Simulation summary

The band of the C-H stretch of CH bonded to three Si (one mode per cell) at the reacting site before the step Cl* + H* → HCl(g) (at neighbouring atoms of two dimers in one row (Si-Cl and C-H)) on otherwise bare Si(001)-2×1 (in-plane cell area of 2.4 nm²) was studied in rev-vdW-DF2, where its d_avg of the bonds involved in the stretching mode equals 1.110 angstrom.
Within DFT (PBEsol), the band of the symmetric N-H stretch of NH2 bonded to Si (one mode per cell) at the reacting site before the step N-H* + N-HfCl3* → (N)2HfCl2* + HCl (earlier: HfCl4 binds at N-H and loses Cl as HCl) on β-Si3N4(0001) with 6.0 NH2 and 6.0 NH per nm² (1.5 nm² cell) is found to have a d_avg of the bonds involved in the stretching mode of 1.019 angstrom.
Within r2SCAN+rVV10, the band of the antisymmetric C-H stretch of CH3 bonded to C (2 modes per cell) at the reacting site after the step O-H* + (O)2Hf(NEtMe)2* → (O)3Hf(NEtMe)* + HNEtMe (earlier: Hf(NEtMe)4 binds at O-H and loses NEtMe as HNEtMe, then the grafted group loses NEtMe as HNEtMe to another O-H) on amorphous SiO2 with 4.1 OH per nm² (1.5 nm² cell) (remark: one small patch, and a learned potential made the glass; the product may have lower forms) is found to have a d_avg of the bonds involved in the stretching mode of 1.092 angstrom and an axial component of the bond's Cartesian interatomic force constant of 30.0 eV/Å².
The band of the C-H stretch of CH bonded to two C and Rh (the higher in wavenumber of 2 such; 4 modes per cell) at the reacting site after the step RuCp2 → Ru(C5H5)* + C5H5* on bare Rh(111) (1.0 nm² cell) was studied in r2SCAN+rVV10 (remark: the product may have lower forms), where its d_avg of the bonds involved in the stretching mode equals 1.085 angstrom and its axial component of the bond's Cartesian interatomic force constant equals 32.5 eV/Å².
Within r2SCAN+rVV10, the band of the symmetric Si-C stretch of CH3 bonded to Si (one mode per cell) at the reacting site after the step SiMe2(NMe2)2 → SiMe2(NMe2)* + NMe2* on pristine (0001) facet of alpha-Al₂O₃ (in-plane cell area of 1.4 nm²) (remark: other bonds also changed, which the equation doesn't show; the product may have lower forms) is found to have a d_avg of the bonds involved in the stretching mode of 1.843 angstrom, an axial component of the bond's Cartesian interatomic force constant of 15.9 eV/Å² and an assigned motion's contribution to the vibrational band of 61 %.
The band of the O-H stretch of OH bonded to Ga (the lower in wavenumber of 2 such; one mode per cell) at the reacting site after the step O-H* + SiMe3(NMe2) → O-SiMe3* + HNMe2 on GaAs(110), with one OH on each top Ga and one H on each top As (1.4 nm² cell) was studied in r2SCAN+rVV10 (remark: the product may have lower forms), where its d_avg of the bonds involved in the stretching mode equals 0.967 angstrom and its axial component of the bond's Cartesian interatomic force constant equals 48.3 eV/Å².
The band of the O-C stretch of CH3 bonded to O (one mode per cell) at the reacting site before the step OMe* + H* → MeOH (earlier: MeOH dissociates at a bond to H) on bare Ru(0001) surface (in-plane cell area of 1.0 nm²) was studied in r2SCAN+rVV10, where its d_avg of the bonds involved in the stretching mode equals 1.430 angstrom and its axial component of the bond's Cartesian interatomic force constant equals 17.3 eV/Å².
Within rev-vdW-DF2, the band of the antisymmetric Si-C stretch of CH3 bonded to Si (mixed with the rock of CH3 bonded to Si; one mode per cell) at the reacting site after the step SiMe3* → SiMe2* + Me* (earlier: SiMe3(NMe2) dissociates at its bond to NMe2) on bare Ir(111) surface (in-plane cell area of 1.0 nm²) (remark: the product may have lower forms) is found to have a d_avg of the bonds involved in the stretching mode of 1.896 angstrom.